{"compound": "aminated (001) facet of monoclinic HfO2 with bridge sites occupied by NH2 at 3.8 groups/nm² and OH at 3.8 groups/nm²", "system": "reaction O-H* + MoCl5 → O-MoCl4* + HCl, at a gas pressure of 10 Pa, in a 1.06 nm² simulation cell", "method": "transition-state theory on r²SCAN+rVV10", "remark": "not checked against measurements; the slab has a lower form; with estimated vibrations", "E_a for desorption of the gaseous product (Arrhenius, 250 °C) [eV]": 0.33, "log10(A_des / s⁻¹) for the gaseous product at 250 °C": 15.7, "base-10 logarithm of the product desorption rate constant in s⁻¹ at 250 °C": 12.4}
{"compound": "clean Cu(111)", "system": "reaction [C3H7O]* + HfCp(NMe2)3 → NMe2* + [C3H7O]Hf(C5H5)(NMe2)2 (HfCp(NMe2)3 = (cyclopentadienyl)tris(dimethylamido)hafnium) at a full inhibitor layer of isopropanol (bound by iPrOH → C3H7O* + ½ H2; 3.4 per nm²), less one molecule per cell,, at a gas pressure of 10 Pa, in a 1.48 nm² simulation cell", "method": "transition-state theory on r²SCAN+rVV10", "remark": "not checked against measurements; with estimated vibrations", "E_a for desorption of the gaseous product (Arrhenius, 250 °C) [eV]": 0.91, "log10(A_des / s⁻¹) for the gaseous product at 250 °C": 21.6, "base-10 logarithm of the product desorption rate constant in s⁻¹ at 250 °C": 12.8}
{"compound": "methylated amorphous SiO2 as a model for SiOCH, with 2.8 Si–CH3 nm⁻² and 1.4 OH nm⁻²", "system": "reaction O-H* + NiCp2 → O-Ni(C5H5)* + CpH (NiCp2 = bis(cyclopentadienyl)nickel), at a gas pressure of 10 Pa, in a 1.45 nm² simulation cell", "method": "transition-state theory on ωB97M-V//r²SCAN+rVV10", "remark": "not checked against measurements; one patch of a glass that a learned potential made; the slab may have a lower form", "E_a for desorption of the gaseous product (Arrhenius, 250 °C) [eV]": 0.51, "base-10 logarithm of the product desorption rate constant in s⁻¹ at 250 °C": 11.9}
{"compound": "amorphous MoO3 with 4.1 OH per nm² (a model of molybdenum's native oxide)", "system": "reaction O-H* + Hf(NMe2)4 → O-Hf(NMe2)3* + HNMe2 (Hf(NMe2)4 = tetrakis(dimethylamido)hafnium) at a full inhibitor layer of bis(dimethylamino)dimethylsilane (bound by SiMe2(NMe2)2 + H* → SiC4H12N* + C2H7N; 2.0 per nm²), 1.46 nm² cell, gas at 10 Pa", "method": "transition-state theory on HSE06-D3(BJ)//r²SCAN+rVV10", "remark": "not checked against measurements; one patch of a glass that a learned potential made; with estimated vibrations", "E_a for desorption of the gaseous product (Arrhenius, 250 °C) [eV]": 0.72, "base-10 logarithm of the product desorption rate constant in s⁻¹ at 250 °C": 11.8}
{"compound": "bare TiN(100)", "system": "reaction C2H5S* → C2H4 + SH* at a full inhibitor layer of diethyl disulfide (bound by Et2S2 → 2 C2H5S*; 2.8 per nm²), 1.78 nm² cell", "method": "transition-state theory on optB88-vdW//r²SCAN+rVV10", "remark": "r2SCAN+rVV10 missed its lab check on layers' densities and losses; with estimated vibrations", "E_a for desorption of the gaseous product (Arrhenius, 250 °C) [eV]": 0.47, "base-10 logarithm of the product desorption rate constant in s⁻¹ at 250 °C": 10.2}
{"compound": "amorphous WO3 with 4.1 OH/nm² (model of the native oxide on W)", "system": "reaction Ru(chd)(CO)3 → Ru(chd)(CO)2* + CO (Ru(chd)(CO)3 = tricarbonyl(1,3-cyclohexadiene)ruthenium), at a gas pressure of 10 Pa, in a 1.46 nm² simulation cell", "method": "transition-state theory on HSE06-D3(BJ)//r²SCAN+rVV10", "remark": "not checked against measurements; one patch of a glass that a learned potential made", "E_a for desorption of the gaseous product (Arrhenius, 250 °C) [eV]": 0.19, "base-10 logarithm of the product desorption rate constant in s⁻¹ at 250 °C": 11.9}
{"compound": "a-Si3N4 with 4.3 NH2/nm² and 4.3 NH/nm²", "system": "reaction N-H* + Ru(acac)2(CO)2 → N-Ru(acac)(CO)2* + Hacac (Ru(acac)2(CO)2 = bis(acetylacetonato)dicarbonylruthenium), at a gas pressure of 10 Pa, in a 2.33 nm² simulation cell", "method": "transition-state theory on optB88-vdW//r²SCAN+rVV10", "remark": "not checked against measurements; its edge-sharing tetrahedra may be unusually reactive; one patch of a glass that a learned potential made; the slab has a lower form", "E_a for desorption of the gaseous product (Arrhenius, 250 °C) [eV]": 1.05, "base-10 logarithm of the product desorption rate constant in s⁻¹ at 250 °C": 9.7}
{"compound": "wurtzite CoO(0001) with 5.7 bridging OH per nm² (a model of cobalt's native oxide), carrying the product of MoOF4 → MoOF3* + F*", "system": "reaction MoOF3* + H2 → MoHOF2* + HF, at a gas pressure of 10 Pa, in a 1.40 nm² simulation cell", "method": "transition-state theory on r²SCAN+rVV10", "remark": "not checked against measurements; the precursor's own reaction is doubtful", "E_a for desorption of the gaseous product (Arrhenius, 250 °C) [eV]": 0.63, "log10(A_des / s⁻¹) for the gaseous product at 250 °C": 16.0, "base-10 logarithm of the product desorption rate constant in s⁻¹ at 250 °C": 9.9}
{"compound": "hydrogen-passivated Si0.5Ge0.5(100)-(2×1) surface with a single H on every dimer atom", "system": "reaction Ge-H* + Ru(EtCp)2 → Ge-Ru(EtCp)* + EtCpH (Ru(EtCp)2 = bis(ethylcyclopentadienyl)ruthenium), at a gas pressure of 10 Pa, in a 1.22 nm² simulation cell", "method": "transition-state theory on HSE06-D3(BJ)//r²SCAN+rVV10", "remark": "not checked against measurements; one random arrangement of the alloy", "E_a for desorption of the gaseous product (Arrhenius, 250 °C) [eV]": 1.31, "base-10 logarithm of the product desorption rate constant in s⁻¹ at 250 °C": 7.0}
{"compound": "amorphous Al2O3 with 7.2 OH/nm² after Ru(chd)(CO)3 → Ru(chd)(CO)2* + CO", "system": "reaction Ru(chd)(CO)2* + H2 → Ru(chd)(CO)2(H2) (which leaves the surface), at a gas pressure of 10 Pa, in a 1.11 nm² simulation cell", "method": "transition-state theory on optB88-vdW//r²SCAN+rVV10", "remark": "not checked against measurements; one patch of a glass that a learned potential made; the slab has a lower form", "E_a for desorption of the gaseous product (Arrhenius, 250 °C) [eV]": 0.84, "base-10 logarithm of the product desorption rate constant in s⁻¹ at 250 °C": 9.3}
{"compound": "amorphous Ta2O5 with an OH density of 4.7 nm⁻² and an adsorbed O-Mo(C6H6)(C6H6·H)* left by O-H* + Mo(C6H6)2", "system": "reaction Mo(C6H6)(C6H6·H)* + H2 → MoH(C6H6)* + C6H6·H2, at a gas pressure of 10 Pa, in a 1.27 nm² simulation cell", "method": "transition-state theory on optB88-vdW//r²SCAN+rVV10", "remark": "not checked against measurements; one patch of a glass that a learned potential made; the slab has a lower form; with estimated vibrations", "E_a for desorption of the gaseous product (Arrhenius, 250 °C) [eV]": 2.00, "base-10 logarithm of the product desorption rate constant in s⁻¹ at 250 °C": -0.5}
{"compound": "AlN(0001), with NH2 on three in four of the top Al atoms and NH3 on the rest, carrying the product of N-H* + Ru(cymene)(chd) → N-Ru(cymene)(chd·H)*", "system": "reaction Ru(cymene)(chd·H)* + H2 → Ru(chd·H)(H2)* + cymene (with the co-reactant's H-H bond parted), 1.00 nm² cell, gas at 10 Pa", "method": "transition-state theory on optB88-vdW//r²SCAN+rVV10", "remark": "not checked against measurements; the polar slab has an unscreened field; the precursor's own reaction is doubtful; the reference surface relaxed to a lower form", "E_a for desorption of the gaseous product (Arrhenius, 250 °C) [eV]": 0.81, "base-10 logarithm of the product desorption rate constant in s⁻¹ at 250 °C": 9.6}
{"compound": "bare Mo(110)", "system": "reaction C8H17S* → C8H16 + SH* at a full inhibitor layer of 1-octanethiol (bound by OctSH → C8H17S* + ½ H2; 5.9 per nm²), 1.54 nm² cell", "method": "transition-state theory on rev-vdW-DF2//r²SCAN+rVV10", "remark": "r2SCAN+rVV10 missed its lab check on layers' densities and losses; with estimated vibrations", "E_a for desorption of the gaseous product (Arrhenius, 250 °C) [eV]": 0.60, "base-10 logarithm of the product desorption rate constant in s⁻¹ at 250 °C": 12.5}
{"compound": "clean Ru(0001)", "system": "reaction C11H19O2* + H2 → Hthd + H* at a full inhibitor layer of 2,2,6,6-tetramethyl-3,5-heptanedione (enol) (bound by Hthd → C11H19O2* + ½ H2; 1.9 per nm²), at a gas pressure of 10 Pa, in a 1.57 nm² simulation cell", "method": "transition-state theory on optB88-vdW//r²SCAN+rVV10", "remark": "r2SCAN+rVV10 missed its lab check on layers' densities and losses", "E_a for desorption of the gaseous product (Arrhenius, 250 °C) [eV]": 1.39, "base-10 logarithm of the product desorption rate constant in s⁻¹ at 250 °C": 8.4}
{"compound": "native-oxide model for ruthenium consisting of a disordered RuO2 layer on Ru(0001) with 3.8 OH per square nanometre", "system": "reaction O-H* + Ru(acac)3 → O-Ru(acac)2* + Hacac (Ru(acac)3 = tris(acetylacetonato)ruthenium), at a gas pressure of 10 Pa, in a 1.57 nm² simulation cell", "method": "transition-state theory on r²SCAN+rVV10", "remark": "not checked against measurements; one patch of a glass that a learned potential made", "E_a for desorption of the gaseous product (Arrhenius, 250 °C) [eV]": 1.37, "log10(A_des / s⁻¹) for the gaseous product at 250 °C": 18.6, "base-10 logarithm of the product desorption rate constant in s⁻¹ at 250 °C": 5.4}
{"compound": "Si(100)-(2×1), with one H on each dimer atom, carrying the product of Si-H* + MoO2Cl2 → Si-MoO2Cl* + HCl (with one of its O inserted into a bond of the surface)", "system": "reaction MoOCl(μ-O)* + H2 → MoHO(μ-O)* + HCl, at a gas pressure of 10 Pa, in a 1.18 nm² simulation cell", "method": "transition-state theory on HSE06-D3(BJ)//r²SCAN+rVV10", "remark": "not checked against measurements; the precursor's own reaction is doubtful", "E_a for desorption of the gaseous product (Arrhenius, 250 °C) [eV]": 0.46, "base-10 logarithm of the product desorption rate constant in s⁻¹ at 250 °C": 11.8}